First-principles data

r²SCAN run on C14 Ir2Mg, (10-10) slab finished: E_vac − EF = 4.19 eV
r²SCAN run on Au4Rb3Cs12 in Im-3m, #229 finished: maximum local magnetic moment = 0.08 μ_B, μ0M = 0.00 T, magnitude of the spin polarisation of the Fermi-level density of states = 0.00 %
r²SCAN run on Ta4C2N in R-3m, #166 finished: shear modulus = 168 GPa, Young modulus = 423 GPa
r²SCAN run on pyrochlore La2Hf2O7 in Fd-3m finished: atomic volume = 14.2 Å³ per atom
r2SCAN+rVV10 run on Sc3SbTe3 in Pm-3m, #221, (100) slab finished: E_surf = 0.56 J/m2
G₀W₀@r2SCAN run on ZrHf2N4 in Cmcm, #63 finished: fast impact-ionisation onset E_onset (electrons, G0W0) = 6.14 eV, theoretical Eg (G0W0, as used in the ionization rates) = 0.71 eV, onset of fast hole impact ionization (II) in one-shot GW = 4.2 eV, G0W0 electron lifetime at 15 eV above the CBM = 0.74 fs
r²SCAN run on NbCuO3F in P-1, #2, element: O, hole: whole finished: ΔE (1st peak − 1st inflection point) = 1.7 eV
HSE06 run on ZnBa2O3 in C2/c, #15 finished: theoretical Eg (direct) = 4.44 eV, crystal density = 6.15 g/cm^3, energy above the lowest-energy combination of other phases = -18 meV per atom
r2SCAN+rVV10 run on μ-Co7Nb6 finished: shear modulus = 83 GPa, Young modulus = 221 GPa
Meep, on r2SCAN+rVV10 run on BeY3Ge2 in Pnma, #62, gap: HSE06, wavelength: 193, period: 100, width: 30, height: 150 finished: WGP extinction ratio at 193 nm = 20.2 dB, optical transmission through the wire-grid polarizer (WGP) at 193 nm = 31 %
r²SCAN run on GaFeMn14 in Cmmm, #65 finished: maximum local magnetic moment = 3.83 μ_B, μ0M = 0.40 T, magnitude of the spin polarisation of the Fermi-level density of states = 18 %
HSE06 run on kotoite-type magnesium orthoborate finished: highest principal lattice thermal conductivity at room temperature from the Peierls–Boltzmann equation with the HSE06 hybrid functional = 11.98 W/(m·K)
r²SCAN run on Na2ZrS3 in C2/m finished: clamped-ion permittivity ε∞ computed with the r2SCAN functional = 5.54
r²SCAN run on IrZrPr in Pnma, #62 finished: shear modulus = 23 GPa, Young modulus = 65 GPa
r2SCAN, for the best-conducting or the mean polarisation run on Tb4Zn3Al in Pmmm (remark: above a zero of ε1 at 0.86 eV that is too damped to count) finished: lowest plasmon energy ħω_p (highest-conductivity or averaged polarization) = 13.06 eV
r²SCAN run on Co9TbSi2 in I41/amd, #141 finished: shear modulus = 60 GPa, Young modulus = 160 GPa